Computed values

[DFT-PBEsol] In₂K₃Br₅ (I4/mmm, No. 139): effective mass of electrons = 0.32 mₑ